Simulation summary

PET-OMat-S (machine-learned potential) run on Ge2La6Se3Si (P-1), Sb on the Ge site (SbGe), on 1 of 6 sublattice sites finished: substitutional energy = -0.98 eV
GGA-PBEsol run on RuTa2W2 (I4/mmm), Mn on the Ru site (MnRu), on 1 of 5 sublattice sites finished: substitutional energy = 0.12 eV
GAM run on Ag6Sn2Sr (P4/mmm), Pb on the Ag site (PbAg) (14-fold site), on 1 of 24 sublattice sites (remark: doubtful: it includes the strain energy of another functional's geometry) finished: substitutional energy = 0.33 eV
DFT-LDA run on AlGa3Se3Te (P3m1), Br on the Te site (BrTe) (next to 3 Al), on 1 of 6 sublattice sites (remark: doubtful: it includes the strain energy of another functional's geometry) finished: substitutional energy = -0.11 eV
DFT-LDA run on PbSeSnTe (R-3m), S on the Te site (STe) (next to 6 Sn), on 1 of 8 sublattice sites (remark: doubtful: it includes the strain energy of another functional's geometry) finished: substitutional energy = -0.13 eV
r2SCAN meta-GGA run on FeSiY (P4/nmm), Zr on the Y site (ZrY), on 1 of 8 sublattice sites finished: substitutional energy = -0.09 eV
GGA-PBEsol run on τ-Al3B6Co20, Se on the B site (SeB), on 1 of 6 sublattice sites finished: substitutional energy = 2.06 eV
GGA-PBEsol run on Ga2Se3 (I41md), Bi on the Se site (BiSe) (3-fold site), on 1 of 24 sublattice sites finished: substitutional energy = 1.98 eV
PBEsol+D3(BJ) run on BiSbSe2Te (P-1), Br on the Se site (BrSe) (next to 2 Bi and 1 Sb), on 1 of 12 sublattice sites (remark: doubtful: it includes the strain energy of another functional's geometry) finished: substitutional energy = -0.46 eV
GGA-PBEsol run on alpha2-AlTi3, W on the Ti site (WTi), on 1 of 18 sublattice sites finished: substitutional energy = 0.44 eV
r2SCAN+rVV10 run on LaNi2In (Pmma), Hg substituting for In, 1 in 8 finished: substitutional energy = 0.20 eV
r2SCAN meta-GGA run on CrB-type BNi, F on the B site (FB), on 1 of 12 sublattice sites finished: substitutional energy = 0.50 eV
PET-OMat-S (machine-learned potential) run on Al3BaFe (Pm-3m), Cu on the Fe site (CuFe), on 1 of 7 sublattice sites finished: substitutional energy = 1.53 eV
PET-MAD-S 1.6 (machine-learned potential) run on Sc4AlN5 (I4/m), Sn substituting for Sc, 1 in 12 finished: substitutional energy = 4.94 eV
vdW-DF run on Cs4HCl2Br (P2/m), Rb substituting for Cs (next to 2 Br, 3 Cl and 1 H), 1 in 16 (remark: doubtful: it includes the strain energy of another functional's geometry) finished: substitutional energy = 0.16 eV
PET-MAD-S 1.6+D3(BJ) (machine-learned potential) run on B3P2Sb (Imm2), Ga substituting for B (next to 3 P and 1 Sb), 1 in 27 finished: substitutional energy = 0.93 eV
HSE06 hybrid DFT run on Sb3Sc10Te3 (P-62m), I on the Te site (ITe), on 1 of 6 sublattice sites finished: substitutional energy = 1.79 eV
HSE06+D3(BJ) run on InSe3Y (R3m), I on the Se site (ISe) (next to 1 In), on 1 of 21 sublattice sites (remark: doubtful: it includes the strain energy of another functional's geometry) finished: substitutional energy = 0.44 eV
AM05 run on As2NbSi2Ti (P4mm), Mn on the Ti site (MnTi), on 1 of 4 sublattice sites (remark: doubtful: it includes the strain energy of another functional's geometry) finished: substitutional energy = 2.00 eV
GGA-PBEsol run on Al4IrSi2Y (P4/mmm), Ni on the Ir site (NiIr), on 1 of 4 sublattice sites finished: substitutional energy = 1.07 eV
vdW-DF-cx run on ullmannite-type BiIrSe, Pb on the Bi site (PbBi), on 1 of 8 sublattice sites (remark: doubtful: it includes the strain energy of another functional's geometry) finished: substitutional energy = 0.64 eV
PET-OMAD-S (machine-learned potential) run on Zr2Pd9Ga (P4/mmm), Hf substituting for Zr, 1 in 4 finished: substitutional energy = -0.15 eV
r2SCAN+D3(BJ) run on N2W (Fd-3m), P on the N site (PN), on 1 of 16 sublattice sites finished: substitutional energy = 2.28 eV
GGA-PBEsol run on Hf5Sn3 (P63/mcm), Zr on the Hf site (ZrHf) (8-fold site), on 1 of 20 sublattice sites finished: substitutional energy = -0.26 eV
PET-OMat-S (machine-learned potential) run on InPdRhY (F-43m), Ir on the Rh site (IrRh), on 1 of 8 sublattice sites finished: substitutional energy = 0.30 eV
SevenNet-l3i5 (machine-learned potential) run on ordered CdS0.2Te0.8 (Cm), Se on the Te site (SeTe) (site 2 of 4), on 1 of 12 sublattice sites finished: substitutional energy = -0.29 eV
r2SCAN meta-GGA run on Cu3Au-type Pt3Ti, Zn on the Ti site (ZnTi), on 1 of 8 sublattice sites (remark: doubtful) finished: substitutional energy = 1.11 eV
r2SCAN meta-GGA run on TlSe-type In0.5Ga0.5Te, Ta on the In site (TaIn), on 1 of 8 sublattice sites (remark: doubtful: the cell's symmetry or starting geometry may have kept it from a lower structure) finished: substitutional energy = 4.16 eV
HSE06 hybrid DFT run on Al5Rh4Ru (P4/mmm), Pd on the Ru site (PdRu), on 1 of 4 sublattice sites finished: substitutional energy = -0.39 eV
r2SCAN+rVV10 run on LaRhSn2 (R-3m), Ag on the Rh site (AgRh), on 1 of 8 sublattice sites finished: substitutional energy = 0.97 eV
GGA-PBEsol run on Au3BiPd12 (P4/mmm), Li on the Pd site (LiPd) (site 3 of 5), on 1 of 24 sublattice sites finished: substitutional energy = -1.05 eV
r2SCAN+SOC run on AgInTe2 (I-42d), Pt substituting for In, 1 in 8 (remark: doubtful: it includes the strain energy of another functional's geometry) finished: substitutional energy = 1.91 eV